Simulation summary

Within r2SCAN, a substitutional Sb impurity at the Te site (Sb(Te)) in K₂Te [Fm3̄m, no. 225] (site fraction 1/8) is found to have a largest single-site spin moment (m_max) of 0.297 μ_B.

Within vdW-DF-cx, a neutral Ge vacancy in Pt6Ge2Si [P31m] (27-atom cell, from the pure elements) (remark: doubtful: it includes the strain energy of another functional's geometry) is found to have a formation energy E_f of 2.19 eV.

The (111) surface plane of Co₃Fe [Pm3̄m, no. 221] (8.0 Å thin film) was studied in PBEsol, where its mean distance to the closest neighbouring atom equals 2.424 Å, its slab thickness between the outermost nuclei equals 6.069 Å and its shortest nearest-neighbor distance equals 2.415 Å.

Within PBE, a neutral Ga interstitial (Gaᵢ) in Sc₂GaBi₃ [P6̄m2, no. 187] (simulation box of 24 atoms) is found to have a largest atomic shift in the host crystal of 0.413 Å.

Within PBEsol, Li₄As₃PSe₈ [Cm, no. 8] is found to have an enthalpy of mixing ΔH_mix from the C2/m end members LiAsSe₂ and LiPSe₂ of 0.751 meV atom⁻¹.

A neutral S vacancy (V(S)) in In₂SiS [R3m, no. 160] (simulation box of 28 atoms) was studied in r2SCAN, where its density of states within about 0.4 eV of the Fermi energy equals 0.266 states/eV per atom.

Within HSE06, In₆Ga₆S₆Te₅Se [P31m, no. 157] (remark: doubtful: it includes the strain energy of another functional's geometry) is found to have an enthalpy of mixing ΔH_mix from the P6̄m2 end members InGaSSe and InGaSTe of -0.153 meV atom⁻¹.

Ca3SnTa4O14 [R-3m] was studied in PBEsol, where its ΔHf equals -2.93 eV atom⁻¹.

The (110) surface plane of Fe₃Al [Fm3̄m, no. 225] (4.0 Å thin film) was studied in MACE-MPA-0 (machine-learned potential), where its specific surface energy equals 1.97 J/m2.

Within PBEsol, AlGaB₃N₂P₃ [Cm, no. 8] is found to have a computed band gap of 0.00 eV.

Within PBE, a free-standing 2D crystal of HfTaSe₄ (remark: doubtful) is found to have a density of states within about 0.4 eV of the Fermi energy of 0.395 states/eV per atom.

The (010) surface plane of fergusonite YNbO₄ [C2/c, no. 15] (10.9 Å thin film) was studied in PBEsol, where its specific surface energy equals 1.30 J/m2.

Within vdW-DF-cx, a free-standing 2D crystal of MnCrAl₂O₄Cl₄ [Fmm2, no. 42] (1 monolayer) (remark: doubtful) is found to have an electron affinity χ of 5.95 eV.

Within PBE, the (110) surface plane of BaFe₂S₃ [Cmcm, no. 63] (13.6 Å thin film) (remark: doubtful) is found to have a workfunction of 3.38 eV.

HfSnSi₂O₈ [P1, no. 1] was studied in HSE06 (remark: doubtful: it includes the strain energy of another functional's geometry), where its enthalpy of mixing ΔH_mix from the C2 end members HfSi₃O₈ and HfSn₃O₈ equals 7.092 meV atom⁻¹.

The (11-20) surface of LaAuGe [P63mc] (9.0 Å film) was studied in PBEsol, where its mean distance to the closest neighbouring atom equals 2.718 Å, its slab thickness between the outermost nuclei equals 7.031 Å and its shortest nearest-neighbor distance equals 2.585 Å.

Within PBE, neutral Mg on the Li site (Mg(Li)) in LiMgVO₄ [Cmcm, no. 63] (28-site supercell, all Δμ = 0 relative to the elemental phases) is found to have a formation energy E_f of 0.50 eV.

Within PET-MAD-S 1.6 (machine-learned potential), Ta2WMo3 [Amm2] is found to have a ΔHf of -0.06 eV atom⁻¹.

Within EAM (force field), CoAgAl [P3m1, no. 156] is found to have a C44 of 41.13 GPa, a VRH Poisson's ratio of 0.343, a longitudinal wave speed cL in a polycrystal of 5.209 km/s, a transverse wave speed cT in a polycrystalline solid of 2.544 km/s and a Debye temperature ΘD from the average sound velocity of 345.5 K.

The (101̄0) surface plane of NiFe [R3̄m, no. 166] (5.7 Å thin film) was studied in PBE, where its total magnetic moment per atom equals 1.72 μB/atom.

Within PBE, the (110) surface of AuPdZn2 [Fm-3m] (4.4 Å film) is found to have a workfunction of 4.57 eV.

Within r2SCAN+rVV10, a substitutional Ag impurity at the Ru site (Ag(Ru)) in CsCl-type AlRu (site fraction 1/16) (remark: doubtful) is found to have a density of states within about 0.4 eV of the Fermi energy of 0.612 states/eV per atom.

SrPbRuFeO₆ [F4̄3m, no. 216] was studied in PBE, where its mean atomic volume equals 12.5 Å³ per atom.

LaYTa2O8 [P2] was studied in PBEsol, where its a equals 5.198 Å, its unit-cell parameter b equals 5.553 Å and its c equals 5.378 Å.

Within r2SCAN, a free-standing 2D crystal of BN [Fmm2, no. 42] (4-layer slab) is found to have a VBM depth below vacuum of 5.92 eV.

The (112̄0) surface plane of R8 Si (16.5 Å slab, dangling bonds saturated with H) was studied in AM05, where its VBM depth below vacuum equals 4.26 eV.

A free-standing 2D crystal of WSSe [P3̄m1, no. 164] (3-layer slab) was studied in PBE+D3(BJ) (remark: doubtful), where its VBM depth below vacuum equals 5.18 eV.

Within PBEsol, the (10-10) surface of 2H-SiC [P63mc] (16.0 Å film, hydrogen-capped) is found to have a distance between the slab's top and bottom atomic planes, not counting H of 14.20 Å and a shortest distance between non-H atoms of 1.876 Å.

Within PBEsol, the (001) surface plane of chlorargyrite (AgCl) (13.6 Å thin film) is found to have a specific surface energy of 0.20 J/m2.

The (100) surface plane of ordered W₀.₅Mo₀.₅N [Imm2, no. 44] (5.7 Å thin film) was studied in PBEsol, where its workfunction equals 4.51 eV.

The (101̄1) surface plane of hexagonal close-packed Y (13.6 Å thin film) was studied in PBE (remark: doubtful: it includes the strain energy of another functional's geometry), where its specific surface energy equals 1.00 J/m2.

Within r2SCAN+D3(BJ), the (112̄0) surface plane of MgSnN₂ [R3m, no. 160] (5.1 Å thin film) is found to have a VBM depth below vacuum of 5.10 eV.